According to HISS + one-dimensional multiphonon theory with HSE06 coupling, a S(N) center in beta-Si3N4 (3-fold Si-coordinated N site, mean distance 1.74 Å, total magnetic moment 0 μB for q = -1 and 1 μB for q = -2, metastable configuration for q = -1) (remark: it has rearranged away from the named sites; one charge is never the lowest (negative U); such values missed their lab check badly, and real capture can be far faster) has a direct multiphonon capture cross-section at 300 K (electron capture at charge -1) of 1.8e-17 cm².
At the HSE06 ΔSCF on r²SCAN+rVV10 geometries level, a Ru atom (in C7H10Ru; bonded to H and 5 C, and to 2 Si of the surface) of the adsorbed product of the step Si-H* + Ru(EtCp)(dmpd) → Si-Ru(EtCp)* + Hdmpd (dmpd = 2,4-dimethylpentadienyl) on H-terminated Si(100)-(2×1) (one H per dimer atom) (coverage = 0.85/nm2) (remark: not checked against measurements; the product may have lower forms; less sure, as electrons probably drifted into a level that the hole pulls down; less sure for a transition metal in a compound) shows a core-level Ru 3d5/2 binding-energy shift (relative to Ru bonded to 10 C in gaseous Ru(EtCp)(dmpd)) of -0.95 eV.